Simulation summary

AlN, Li_Al, lowest formation energy configuration for each q | r²SCAN (remark: not checked against measurements) | transition level above valence band (0/-1): 0.66 eV | pressure coefficient of the transition level's height above the valence band (0/-1): -4 meV/GPa | pressure coefficient of the transition level's depth below the conduction band (0/-1): 46 meV/GPa
β-Ga2O3 [C2/m], Tc on Ga's site, on the Ga site with 6 O neighbours at a mean 2.00 Å, net spin 1 μB at charge +3 and 2 μB at charge +2, in a metastable form at charge +3 | HISS (remark: this method missed its lab check) | transition level above valence band (+3/+2): 0.40 eV | transition level below conduction band (+3/+2): 4.99 eV
Sn-site Bi in free-standing 1T-SnSe2 single layer | HSE (remark: such values missed their lab check) | transition level above valence band (+1/0): 0.59 eV | transition level below conduction band (+1/0): 0.94 eV | transition level relative to the vacuum level (+1/0): -5.99 eV | transition level above valence band (0/-1): 0.73 eV | transition level below conduction band (0/-1): 0.80 eV | transition level relative to the vacuum level (0/-1): -5.85 eV
α-AlF3, Ni_i | DD-RSH-CAM (remark: a lower state may be missing; less sure for a partly filled d or f shell; the host's gap may be too wide; this method missed its lab check) | transition level above valence band (+2/+1): 9.14 eV | transition level below conduction band (+2/+1): 6.38 eV | transition level above valence band (+1/-1): 12.83 eV | transition level below conduction band (+1/-1): 2.68 eV | transition level above valence band (-1/-2): 14.62 eV | transition level below conduction band (-1/-2): 0.90 eV
alpha-SnO, Bi_Sn | r²SCAN+rVV10 with HSE06 band edges + a hydrogenic model with r²SCAN's band mass (remark: an unsure finite-size correction; spin-orbit coupling matters here, and is left out; this method missed its lab check) | transition level above valence band (+1/0): 0.26 eV | transition level below conduction band (+1/0): 0.01 eV
baddeleyite (ZrO2), Si_O, at the 4e position, surrounded by 3 zirconium and 1 oxygen atoms averaging 2.21 Å away | r²SCAN with HSE06 band edges (remark: an unsure finite-size correction; the host's gap may be too narrow) | transition level above valence band (+6/+4): 2.81 eV | transition level below conduction band (+6/+4): 2.40 eV | transition level above valence band (+4/+2): 3.34 eV | transition level below conduction band (+4/+2): 1.86 eV
Si adatom on a freestanding 2H-MoS2 monolayer | rev-vdW-DF2 (remark: such values missed their lab check) | transition level above valence band (0/-1): 2.01 eV | transition level below conduction band (0/-1): -0.28 eV | transition level relative to the vacuum level (0/-1): -4.15 eV
alpha-Si3N4, P_Si, substitutional on Wyckoff letter c (multiplicity 6), nitrogen coordination number 4, mean neighbour distance 1.73 Å | DD-RSH-CAM (remark: this method missed its lab check) | transition level above valence band (+1/-1): 4.97 eV | transition level below conduction band (+1/-1): 2.28 eV
Si2N2O [Cmc21], V_O, net magnetization 1 μB (q = +1), 0 μB (q = 0) | HSE (remark: one charge is never the lowest (negative U)) | transition level above valence band (+1/0): 0.98 eV | transition level below conduction band (+1/0): 5.62 eV
O interstitial in amorphous In-Ga-Zn-O (In:Ga:Zn = 2:1:3), at a site where it rests at charge 0 as a peroxide ion, with O bonded to Zn at 1.95 Å, Zn at 1.97 Å, Zn at 2.43 Å, and O bonded to Zn at 1.95 Å, In at 2.22 Å | r²SCAN (remark: a learned potential made the glass; not checked against measurements, and a related check on crystals missed; one site in one model) | transition level above valence band (0/-2): 0.42 eV
S-site P in free-standing 1T-SnS2 single layer | r²SCAN+rVV10 (remark: such values missed their lab check) | transition level above valence band (+2/+1): -0.33 eV | transition level below conduction band (+2/+1): 2.29 eV | transition level relative to the vacuum level (+2/+1): -7.45 eV | transition level above valence band (+1/-1): 0.91 eV | transition level below conduction band (+1/-1): 1.04 eV | transition level relative to the vacuum level (+1/-1): -6.20 eV
interstitial Ca atom in organosilicate glass (SiCOH) with a single methyl group per Si, mean of per-cell minimum-energy sites | PBEsol on r²SCAN geometries (remark: not checked against measurements; the glass is a bond-switching model) | transition level above valence band (+2/0): 3.07 eV
tetragonal rutile SnO2, Zn_i | HSE06 + a hydrogenic model with r²SCAN's band mass (remark: a lower state may be missing; the host's gap may be too narrow; this method missed its lab check) | transition level above valence band (+2/+1): 2.76 eV | transition level below conduction band (+2/+1): 0.10 eV | transition level above valence band (+1/0): 2.84 eV | transition level below conduction band (+1/0): 0.03 eV
α-Al2O3, Fe_Al, lowest formation energy configuration for each q | r²SCAN (remark: not checked against measurements) | transition level above valence band (+1/0): 1.15 eV | pressure coefficient of the transition level's height above the valence band (+1/0): 22 meV/GPa | pressure coefficient of the transition level's depth below the conduction band (+1/0): 28 meV/GPa
Cr_i (intralayer) in free-standing monolayer 2H-WSe2 | rev-vdW-DF2 (remark: the same atoms are lower as another defect; such values missed their lab check) | transition level above valence band (+2/+1): -0.25 eV | transition level below conduction band (+2/+1): 1.85 eV | transition level relative to the vacuum level (+2/+1): -5.57 eV | transition level above valence band (+1/0): 0.66 eV | transition level below conduction band (+1/0): 0.94 eV | transition level relative to the vacuum level (+1/0): -4.66 eV
Pt-site Ir in free-standing 1T-PtSe2 single layer | HSE (remark: such values missed their lab check) | transition level above valence band (+1/0): -0.20 eV | transition level below conduction band (+1/0): 2.18 eV | transition level relative to the vacuum level (+1/0): -6.33 eV | transition level above valence band (0/-1): 0.60 eV | transition level below conduction band (0/-1): 1.38 eV | transition level relative to the vacuum level (0/-1): -5.53 eV
one Mo interstitial in carbon-doped oxide (SiCOH) with one in four bridges being CH2, mean of per-cell minimum-energy sites | DD-PBE0 on r²SCAN geometries (remark: not checked against measurements; the glass is a bond-switching model) | transition level above valence band (+3/+2): 0.78 eV | transition level above valence band (+2/+1): 3.38 eV
CaF2 [Fm-3m], O on F's site | r²SCAN with HSE06 band edges (remark: the host's gap may be too narrow; this method missed its lab check) | transition level above valence band (+1/0): 2.07 eV | transition level below conduction band (+1/0): 7.38 eV | transition level above valence band (0/-1): 4.17 eV | transition level below conduction band (0/-1): 5.28 eV
3C-SiC, Ni_Si, net magnetization 0 μB (q = +2), 1 μB (q = +1) | HSE | transition level above valence band (+2/+1): 0.08 eV | transition level below conduction band (+2/+1): 2.15 eV
substitutional Cr on the Mo site in freestanding 2H-MoTe2 monolayer | dielectric-dependent range-separated hybrid r²SCAN (remark: such values missed their lab check) | transition level above valence band (+1/0): 0.12 eV | transition level below conduction band (+1/0): 1.78 eV | transition level relative to the vacuum level (+1/0): -5.28 eV | transition level above valence band (0/-1): 1.37 eV | transition level below conduction band (0/-1): 0.53 eV | transition level relative to the vacuum level (0/-1): -4.03 eV
zinc-blende GeSi, W_Ge | G₀W₀@r²SCAN + r²SCAN relaxation energies (remark: spin-orbit coupling matters here, and is left out; less sure for a partly filled d or f shell; a charge may not be stable; not converged with the cell's size; not checked against measurements) | transition level above valence band (-1/-2): 1.16 eV
ferroelectric LiNbO3 [R3c], Sn on Nb's site | DD-RSH-CAM (remark: a charge may not be stable; this method missed its lab check) | transition level above valence band (+3/0): 1.97 eV | transition level below conduction band (+3/0): 4.32 eV | transition level above valence band (0/-1): 2.01 eV | transition level below conduction band (0/-1): 4.28 eV | transition level above valence band (-1/-2): 5.67 eV | transition level below conduction band (-1/-2): 0.62 eV
cubic Y2O3 [Ia-3], Ni_Y, lowest formation energy configuration for each q | r²SCAN (remark: not checked against measurements) | transition level above valence band (+1/0): 0.94 eV | pressure coefficient of the transition level's height above the valence band (+1/0): 33 meV/GPa | pressure coefficient of the transition level's depth below the conduction band (+1/0): -5 meV/GPa
GaAl7N8 [Cm], H_i, ordered alloy | r²SCAN with HSE06 band edges (remark: a lower state may be missing; the host's gap may be too narrow) | transition level above valence band (+1/-1): 3.15 eV | transition level below conduction band (+1/-1): 2.08 eV
rhombohedral Sb2Te3 [R-3m], Mg_i | HSE06 + a hydrogenic model with r²SCAN's band mass (remark: an unsure finite-size correction; a lower state may be missing; spin-orbit coupling matters here, and is left out; this method missed its lab check) | transition level above valence band (+2/+1): 0.43 eV | transition level below conduction band (+2/+1): 0.00 eV | transition level above valence band (+1/0): 0.43 eV | transition level below conduction band (+1/0): 0.00 eV
an extra Mo atom in amorphous SiO2, mean over cells' lowest sites | DD-PBE0 on r²SCAN geometries (remark: not checked against measurements; a learned potential made the glass; this method may prefer other sites) | transition level above valence band (+2/+1): 5.33 eV | transition level above valence band (+1/0): 6.39 eV
Ga atom inserted into amorphous SiO2, mean of per-cell minimum-energy sites | DD-PBE0 on r²SCAN geometries (remark: not checked against measurements; a learned potential made the glass) | transition level above valence band (+3/+1): 3.19 eV | transition level above valence band (+1/0): 7.50 eV
cuprite (Cu2O), Ba_Cu | r²SCAN with HSE06 band edges + a hydrogenic model with r²SCAN's band mass (remark: spin-orbit coupling matters here, and is left out; this method missed its lab check) | transition level above valence band (+1/0): 1.88 eV | transition level below conduction band (+1/0): 0.15 eV
Si, C_i-As_Si complex, μ_tot(q = +1) = 0 μB, μ_tot(q = 0) = 1 μB, q = 0 in a metastable atomic configuration | HSE | transition level above valence band (+1/0): 0.75 eV | transition level below conduction band (+1/0): 0.39 eV
Cr-for-Mo substitution in a freestanding monolayer of MoSi2N4 | rev-vdW-DF2 (remark: such values missed their lab check) | transition level above valence band (0/-1): 1.90 eV | transition level below conduction band (0/-1): -0.14 eV | transition level relative to the vacuum level (0/-1): -3.68 eV
rhombohedral GeTe, B_i | DD-RSH-CAM (remark: a lower state may be missing; spin-orbit coupling matters here, and is left out; this method missed its lab check) | transition level above valence band (0/-2): 0.20 eV | transition level below conduction band (0/-2): 0.35 eV
B-Nb2O5 [C2/c], interstitial Mo | r²SCAN with HSE06 band edges (remark: a lower state may be missing; less sure for a partly filled d or f shell; a charge may not be stable; the host's gap is unsure) | transition level above valence band (+3/+2): 2.98 eV | transition level below conduction band (+3/+2): 1.08 eV | transition level above valence band (+2/+1): 3.07 eV | transition level below conduction band (+2/+1): 0.99 eV